Formula & Symmetry & Method & Result \\
\hline
ordered Mg1.5Zn0.5In & #123 & r²SCAN & absorptive part of the interband relative permittivity at 0.5 eV 33; absorptive part of the interband relative permittivity at 0.75 eV 13; absorptive part of the interband relative permittivity at 1 eV 9.5; absorptive part of the interband relative permittivity at 1.25 eV 34; absorptive part of the interband relative permittivity at 1.5 eV 20; absorptive part of the interband relative permittivity at 2 eV 28 \\
Eu2 H6 Os1 & #225 & r²SCAN shifted to the HSE06 gap & static index of refraction (electronic only) 2.39; optical dielectric constant 5.69; refractive index at a wavelength of 589 nm 2.95; direct absorption edge (α = 1 μm⁻¹) 2.16 eV; calculated energy difference ΔE (absorption onset minus band gap) 0.09 eV; direct absorption edge (α = 10 μm⁻¹) 2.27 eV \\